Calculated properties

Formula, Space group, System, Theory, Result
MgB₂S₄, Imma, -, r²SCAN, rigidity modulus 19 GPa; tensile modulus 50 GPa
Sn₅Sb₆, R3̄m, -, PBEsol, electrical resistivity of a square nanowire 8 nm wide at 300 K 32.6 uOhm cm
BiHgSrNa, P4₂/mmc, -, r2SCAN+rVV10, rigidity modulus 22 GPa; tensile modulus 53 GPa
ordered Cs₃CuSiTe₃.₅Se₀.₅, Cm, temperature: 300, HSE06, phonon thermal conductivity along c at 300 K from Boltzmann transport calculations with the HSE06 hybrid functional 0.35 W m⁻¹ K⁻¹
spinel Rh₂CoS₄, -, -, r2SCAN+rVV10, average volume per atom 16.7 Å³/atom
Ga₁₃TlTe₂₀, R3, -, r2SCAN+rVV10, volumetric mass density 5.66 g/cc; energy relative to competing phases 49 meV atom⁻¹; cohesive energy 3.04 eV atom⁻¹
MoSBr, F4̄3m, temperature: 300, "Boltzmann equation in PET-MAD, on a structure that the potential relaxed and DFT didn't", "average lattice thermal conductivity at 300 K from the Boltzmann transport equation with a machine-learned potential 4.14 W m⁻¹ K⁻¹; κ_ph at 300 K along the most thermally conductive direction, from the BTE using a machine learning potential (MLP) 4.14 W m⁻¹ K⁻¹; min. principal κ_L (300 K, BTE, MLIP) 4.14 W m⁻¹ K⁻¹; anisotropy factor κ_lat(max)/κ_lat(min) at T = 300 K from the BTE with MLIP force constants 1.00; Tr(κ_L)/3 of the isotope-pure crystal at 300 K from the phonon Boltzmann equation with an ML interatomic potential 4.20 W m⁻¹ K⁻¹; mean relative phonon linewidth at 300 K (BTE, machine-learning potential) 1.08 %"
Nb₂Li₆O₇, P1̄, -, r2SCAN+rVV10, E_f -2.47 eV atom⁻¹
BiInRbCs₂As, Ima2, -, r2SCAN+rVV10, E_f -0.57 eV atom⁻¹
SnAuPt₂Sc₃Sb₂(112̄0) surface, P3m1, -, r²SCAN, γ_surf 1.37 J/m2
Al₂BeGd₂CaSi₂O₁₂, I4₁/acd, -, r²SCAN, average volume per atom 10.5 Å³/atom
MgNaRbSb, P4/nmm, -, r²SCAN, E_f -0.52 eV atom⁻¹
TiBe₂O₄, Cmmm, -, r²SCAN, compression modulus 231 GPa
AlNi₂PrSi₂, Cmmm, -, r²SCAN, "lowest principal value of ρ_e-ph at 300 K from the r2SCAN functional 16.03 uOhm cm; ratio of the largest to the smallest principal resistivity calculated with r2SCAN 1.33; phonon-limited resistivity at 77 K from the Ziman formula (r2SCAN) 2.62 uOhm cm; temperature coefficient of resistivity (TCR) due to electron-phonon scattering at 300 K, calculated with r2SCAN 0.374 % per K; Drude relaxation time at 300 K (r2SCAN) 12.9 fs; r2SCAN plasma frequency 4.49 eV"
AlAg₂O₂, R3̄m, -, r²SCAN, minimum plasma frequency over polarization directions 1.14 eV; intermediate-to-maximum principal plasma frequency ratio 1; solar-weighted absorptance of a planar surface 59 %; visible light transmission (VLT) at 10 nm film thickness 72 %; −ε_1/ε_2 at 633 nm 0.00; R(633 nm) 14 %
Ba4PbBi3O12, R-3, -, r2SCAN+rVV10, minimum plasma frequency over polarization directions 2.04 eV; intermediate-to-maximum principal plasma frequency ratio 0.68; solar-weighted absorptance of a planar surface 66 %; visible light transmission (VLT) at 200 nm film thickness 28 %; −ε_1/ε_2 at 555 nm 0.00; R(555 nm) 7 %